bixbyite In2O3 [Ia-3], Ga on In's site next to Zn on In's site, charge 0, spin 1/2, on the In site with 6 O at a mean 2.18 Å and the In site with 6 O at a mean 2.19 Å, about C1 symmetry, nucleus: Ga with 6 O at 1.97 to 2.12 Å, part of the defect, 2.12 Å from the atom with the most spin | r²SCAN on HSE06 geometries (remark: a lower, rearranged state exists) | nuclear quadrupole coupling constant (NQCC) of gallium-69 14.5 MHz | net spin within the atom's Voronoi cell -0.008 electrons
gas-phase ligand-exchange TS for InH₂(CH₃) + SiH₄ → InH₃ + SiH₃CH₃, on the singlet surface | ωB97X-D3(BJ) | length of the developing silicon–carbon bond 2.25 Å | Mayer bond order (MBO) of the Si–C bond being formed 0.61
Ge(111), with one H on each top Ge atom, after adsorbing 1.6 HCl per nm², 1.25 nm² cell | HSE06//r²SCAN+rVV10 (remark: a rebuilt layer, which a real surface needn't reach; r2SCAN+rVV10 missed its lab check on level shifts) | valence band maximum of the slab's upper half relative to vacuum -5.47 eV | conduction band edge of the slab's upper half on the absolute (vacuum) scale -4.26 eV
clean AlN(101̄0), Cl atom (in Cl4Si2; bonded to Si, and to Al of the surface; one of 2 alike) of reacted Si2Cl6 (split into Cl4Si2 (on Al and N) and 2 × Cl (on Al)), coverage 1.08 × 10¹⁴ cm⁻² | r²SCAN+rVV10 (remark: other products may be lower) | internuclear distance of the chlorine-silicon bond 2.15 Å | Cl–Al bond length to the surface 2.36 Å | height relative to the topmost heavy atom of the surface before adsorption 2.1 Å
a-Ru₃₆Al₂₄O₄₀, quenched from the melt | GGA-PBEsol (remark: its elements have begun to separate, so it may depend on the cell's size; a learned potential made the glass) | DOS at the Fermi level 0.43 states/(eV atom)
rhombohedral indium gallium zinc oxide [No. 160], N at the O position, ordered cell, site: O (nearest neighbors 3 Ga, 1 Zn), charge state: -1, defect conc.: 1e20 cm^-3, carrier scattering excluded | HSE06 (partly with r²SCAN force constants) + T-matrix and Boltzmann transport (remark: the same calculation in r2SCAN missed its lab check on dopants that give free carriers; the defect's scattering is probably a little low; the real, disordered material conducts heat much less well) | mode-averaged phonon-defect scattering rate at ν = 1.5 THz 0.45 ns⁻¹
HfO₂(1̄11) in its monoclinic phase, terminated by 2.3 terminal and 2.3 bridging OH per square nanometre, with OH then replaced by F at a density of 3.1 per square nanometre, recoil ejection of HfF from the surface, HfF kicked as a unit along the outward surface normal, shared ligands included, bound by 6 Hf-O and 1 F-Hf bonds, Hf 2.66 Å below the topmost atom, 1.31 nm² supercell, T = 0 K | HSE06 on r²SCAN geometries (remark: not checked against measurements) | ΔE for removal of neutral HfF to infinity (all atoms frozen) 21.04 eV
H-precovered Ru(101̄5) (14.8 × 10¹⁴ H cm⁻²): H₂* → 2 H*, cell cross-section 1.35 nm^2 | harmonic transition-state theory on optB88-vdW//rev-vdW-DF2 (remark: the same calculation in rev-vdW-DF2 missed its lab check on clean surfaces' barriers; the layer has a lower arrangement that the search missed) | log10(reaction probability per collision from the gas) at 300 °C, site blocking by the layer ignored -0.7